With PET-OMat-S (machine-learned potential), we obtain for NiRuGe2 (#4) a G_H of 61.11 GPa, a Hill-averaged Young's modulus of 161.8 GPa, a ν_VRH of 0.324, a longitudinal wave velocity of the polycrystalline aggregate of 5.050 km/s, a speed of sound (shear waves, polycrystal) of 2.578 km/s and a Debye temperature (elastic) of 358.8 K.
With SevenNet-l3i5 (machine-learned potential), we obtain for Pd2CuFe5N2 (#139) a G_H of 68.21 GPa, a Hill-averaged Young's modulus of 173.8 GPa, a largest normal-mode wavenumber at the simulation cell's Brillouin-zone center of 599.6 1/cm and a mixing enthalpy with respect to Pm-3m Cu3PdN and Pm-3m Fe3PdN of -10.62 meV/atom.
With PET-MAD-S 1.6 (machine-learned potential), we obtain for TiVGe2Si2 (F222) a G_H of 109.5 GPa and a Hill-averaged Young's modulus of 259.8 GPa.
With PBE, we obtain for Cu3InO2 (#166) a G_H of 8.42 GPa, a Hill-averaged Young's modulus of 23.82 GPa, an elastic constant C11 of 64.68 GPa, an elastic constant C12 of 37.02 GPa, an elastic constant C13 of 39.28 GPa and an elastic constant C33 of 59.16 GPa.
Calculations on Na3S2O (#143) with PBEsol (remark: doubtful: the cell is unstable against strain in DFT) yield a G_H of 8.20 GPa, a Hill-averaged Young's modulus of 22.60 GPa, a ν_VRH of 0.378, a longitudinal wave velocity of the polycrystalline aggregate of 4.395 km/s, a speed of sound (shear waves, polycrystal) of 1.946 km/s and a Debye temperature (elastic) of 244.8 K.
With PET-MAD-S 1.6 (machine-learned potential), we obtain for Zn6SeSTe4 (#5) a G_H of 25.51 GPa, a Hill-averaged Young's modulus of 65.81 GPa, a largest normal-mode wavenumber at the simulation cell's Brillouin-zone center of 271.8 1/cm and a mixing enthalpy with respect to C222 Zn3SeTe2 and C222 Zn3STe2 of 0.285 meV/atom.
Calculations on Pt4O4Se3S (P3m1) with rVV10 yield a G_H of 43.60 GPa, a Hill-averaged Young's modulus of 111.5 GPa, an elastic constant C11 of 218.2 GPa, an elastic constant C12 of 74.14 GPa, an elastic constant C13 of 48.91 GPa and an elastic constant C33 of 80.45 GPa.
Calculations on zinc-blende GeC (F-43m) with MACE-MPA-0+D3(BJ) (machine-learned potential) yield a G_H of 111.8 GPa, a Hill-averaged Young's modulus of 277.7 GPa, an elastic constant C11 of 279.4 GPa, an elastic constant C12 of 129.3 GPa, an elastic constant C44 of 146.1 GPa and a ν_VRH of 0.242.